DFT results

Formula; System; Method; Remark; Result
amorphous phase of In-Ga-Zn-O with 2:1:1 cation stoichiometry; "O atom (bonded to 3 In; 3.03 Å from the defect) at an O vacancy holding one H (charge +1; as H on metal; the missing O was bonded to 3 In and 1 Ga; nearest metals In at 2.0 Å, Ga at 2.0 Å, In at 2.7 Å, In at 3.3 Å and Ga at 3.6 Å)"; HSE06 on r2SCAN geometries; "such values missed their lab check; a learned potential made the glass"; ¹⁷O QCC (C_Q) 5.60 MHz
initially clean W(110) after adsorption of 14.2 O atoms per nm²; 0.85 nm^2 surface supercell; r2SCAN+rVV10; -; no. of broken back bonds (whole cell) 0.0
AlN(0001) with 75% of the surface Al atoms terminated by NH2 and 25% by NH3, after replacement of 9.0 NH2/nm² with F; 1.00 nm^2 surface supercell; r2SCAN+rVV10; the polar slab has an unscreened field; modification-induced vacuum level shift, measured against the potential deep inside the slab 1.78 eV
the reactant complex of the gas-phase protolysis AlCl3 + HI → AlCl2I + HCl; singlet; r2SCAN-D4//ωB97X-D3(BJ); not checked against measurements; 298 K enthalpy referenced to the isolated reactants -33.7 kJ/mol
β-phase ZrF4(100); reaction Zr* + 4 F* + 2 SiBr4(g) → Zr vacancy + ZrF2Br2(g) + 2 SiFBr3(g) at a top Zr atom (originally bonded to 6 F), 1.54 nm^2 surface supercell; rev-vdW-DF2//r2SCAN+rVV10; r2SCAN+rVV10 missed its lab check on which materials etch; overall reaction energy per removed atom 2.06 eV
hydroxylated α-Al2O3 (0001) facet with bridge-bonded OH at a surface concentration of 15.3/nm²; "O atom (in C2H7OSi; bonded to H and Si; accepting an H bond from O, donating an H bond to O) of the adsorbed product of the step O-SiMe2(NMe2)* + H2O → O-SiMe2(OH)* + HNMe2 (earlier: SiMe2(NMe2)2 binds at O-H and loses NMe2 as HNMe2), adsorbed at a surface density of 0.73 × 10¹⁴ per cm²"; PBEsol ΔSCF on r2SCAN+rVV10 geometries; "not checked against measurements; the product may have lower forms"; XPS chemical shift of O 1s vs. O bonded to 2 H in H2O(g) -3.79 eV
isolated Be⁰–Nb⁰ atom pair; lowest electronic state found, unrestricted calculation; scalar-relativistic r2SCAN; -; number of unpaired electrons (n_α − n_β) at r = 1.4 Å 1
the aqueous cleavage of the Si-O bond of Si(OH)3-OSi(OH)3 (a cluster model of SiO2) by acid hydrolysis with H3O⁺; no further explicit waters, etchant at 1 mol/L, associative path; LC-ωPBE-D3(BJ)/SMD//B3LYP-D4; "this method missed its lab check; with so few waters the separated reactants lie too high, so the etchant seems too reactive"; "free energy of the pre-reaction complex with respect to the isolated reactants at 25 °C -18.8 kJ/mol; ΔG‡(TS1) vs. separated reactants (Si–O formation, 25 °C) 74.3 kJ/mol; ΔG of the adduct intermediate with respect to the separate reactants at 25 °C 48.9 kJ/mol; G(TS2) − G(separated reactants) for the Si–O bond-breaking step at 25 °C 61.6 kJ/mol; Gibbs free energy of the product complex relative to the separated reactants at 25 °C 26.3 kJ/mol"